Simulation summary

Compound; Case; Theory; Remark; Result
4H-SiC; interstitial C next to an As-on-Si substitution, 4H polytype, charge -1, on the Si site with 4 C at 1.89 to 1.90 Å, atom: Si with 5 C at 1.86 to 1.96 Å, 2.0 Å from the defect; r2SCAN ΔSCF; "such values missed their lab check; the frozen core may make Si's shifts 10 to 20% too large"; "silicon 2p core-electron binding energy minus its value at the same site in the defect-free lattice -0.69 eV; Si 2p BE shift referenced to the mean over Si sites in the pristine host -0.67 eV; initial-state component of the silicon 2p XPS chemical shift, referenced to the same crystallographic site in the defect-free host -0.60 eV; final-state contribution to the Si 2p core-level shift relative to the same site in the perfect crystal -0.09 eV"
Mo adatom on Ag(2 ML)/Mo(110), pseudomorphic; -; transition-state theory on RPBE with r2SCAN+rVV10's prefactor; "not checked against measurements; a lower site may have been missed; the added element's arrangement is assumed"; jump rate per path along the easiest diffusion direction at 25 °C 5.7e+10 s⁻¹
an isolated pair of neutral Mg and Cs atoms; lowest electronic state found, relative to the separate atoms; scalar-relativistic Hartree-Fock; not checked against measurements; "E_int at R = 3 Å 1.183 eV; E_int at R = 3.25 Å 0.719 eV; E_int at R = 3.5 Å 0.426 eV; E_int at R = 3.75 Å 0.246 eV"
CH3CH2O(a) → CH3CHO(a) + H(a) on the Co(0001) facet; -; rev-vdW-DF2; -; "TS C···H distance (bond cleavage) 1.55 Å; magnitude of the TS imaginary frequency with the slab atoms held fixed 911 1/cm; net Bader charge on the adsorbate in the activated complex -0.58 e; ΔE_ZPE‡ for the forward reaction -0.19 eV"
clean cubic TaN(100) in a distorted geometry; C atom (bonded to N and 2 C) of intact adsorbed aniline, 0.65 nm⁻² coverage; PBEsol ΔSCF on r2SCAN+rVV10 geometries; "its lab check passed, but had no case like this; the thin slab distorts; the surface is metastable, as it has a lower form; the slab is probably too thin, so it may be 0.4 eV off"; C 1s XPS peak position on a Fermi-referenced binding-energy scale calibrated with one measured line 285.69 eV
gas-phase reaction Lu(OtBu)3 → Lu(OtBu)2 + OtBu; -; a collision-limit estimate on r2SCAN-D4//PBE0-D3(BJ); not checked against measurements; "log10(k∞,max/s⁻¹) at 200 °C -29.0; log10(k∞,max/s⁻¹) at 300 °C -20.7; log10(k∞,max/s⁻¹) at 400 °C -14.8"
CHCCCHCHC adsorbed on Ir(211); -; r2SCAN+rVV10//rev-vdW-DF2; the same calculation in rev-vdW-DF2 missed its lab check; formation energy w.r.t. CH4(g) + H2(g) 6.24 eV
clean m-HfO2(-111); "surface Hf atom (bonded to 6 O, and to Cl of the adsorbate; 1.4 Å below the adsorbate-free surface's top heavy atom; one of 3 alike) beside intact adsorbed TiCl4, 0.76 nm⁻² coverage"; PBEsol ΔSCF on r2SCAN+rVV10 geometries; "its lab check passed, but had no case like this; its calibration, in a metal, may not carry over; less sure for a transition metal in a compound"; Hf 4f7/2 core ionization energy (relative to the vacuum level of the surface with no adsorbate, calibrated using one experimental peak) 21.36 eV
Ni(CH3NC(CH3)NCH2) adsorbed on Ni-terminated δ-Ni2Si(100) (axes b < a < c); -; rev-vdW-DF2; -; C–C bond distance in the adsorbate 1.50 Å
one Mo atom on free-standing pristine monolayer 1H-WSe2, at 6% biaxial tension; at the transition state for passing through; r2SCAN+rVV10; -; "out-of-plane distance from the centre plane of the sheet 2.72 Å; atoms-in-molecules (AIM) charge on Mo 0.71 e; Hirshfeld magnetic moment of Mo 3.31 μB; M_tot 4 μB; shortest molybdenum–selenium distance 2.45 Å; shortest molybdenum–tungsten distance 2.76 Å"
a-Al2O3-coated a-In3GaZn2O8; "O atom (bonded to 2 Al at 1.79 to 1.80 Å, 1 Zn at 2.02 Å and 1 In at 2.41 Å; 3.2 Å from the defect's centre; 0.7 Å into the amorphous In3GaZn2O8 from the interface) at an O vacancy with added NH (charge +3; spin moment 1 μB; 1.0 Å into the amorphous In3GaZn2O8 from the interface) in a stack"; HSE06 ΔSCF; "atoms' shifts narrowly missed their lab check; one small model of the interface; the mean of any spin-split line; includes a wider rearrangement of the stack; atoms move off their sites"; O 1s core-level shift relative to the same atom in the defect-free structure 1.70 eV
the product complex of the gas-phase ligand exchange Ir(acac)(CO)2 + Zn(C2H5)2 → Ir(C2H5)(CO)2 + Zn(C2H5)(acac); "singlet; acac: acetylacetonate"; ωB97X-D3(BJ); -; "Zn–O separation for the bond created by the reaction 2.00 Å; Mayer bond index of the Zn-O bond that the reaction creates 0.80"
free pair of neutral aluminum and rhenium atoms; pair energy minus the sum of the isolated-atom energies, lowest state found; scalar-relativistic ωB97M-V; "not checked against measurements; lacks spin-orbit coupling, which matters here"; "E_int at R = 0.9 Å 179.0 eV; E_int at R = 1 Å 114.2 eV; E_int at R = 1.1 Å 73.28 eV; E_int at R = 1.2 Å 47.60 eV; E_int at R = 1.3 Å 31.27 eV; E_int at R = 1.4 Å 20.43 eV"
diamond cubic Si; H interstitial next to the C interstitial, charge -1, C1 symmetry, local vibrational mode: the 2nd highest of 6, a bend or wag of H across its bond to C; PBEsol at r2SCAN's lattice; -; vibrational wavenumber in the harmonic approximation using a cell with 64 sites and a single k point 1013 1/cm
bare Si(001)-2×1 surface with one Ge atom occupying the closest equivalent top-layer position that has no bond to the site; reaction PH3(g) → PH2* + H* (dissociative adsorption) at the two atoms of one dimer (bare Si and bare Si), A = 2.36 nm² per surface cell; r2SCAN+rVV10; not checked against measurements; energy of the product relative to the separated reactants -2.36 eV
pristine Ru(0001); "reaction HfCl4 → HfCl3* + Cl* at a full inhibitor layer of isopropanol (bound by iPrOH → C3H7O* + ½ H2; 3.8 per nm²), A = 1.57 nm² per cell"; r2SCAN+rVV10; the inhibitors move aside, over an unknown barrier; "d(Hf–Cl) of the reacting pair at the TS 3.03 Å; d(Hf–Ru) of the reacting pair at the TS 2.63 Å; d(Cl–Ru) of the reacting pair at the TS 2.97 Å"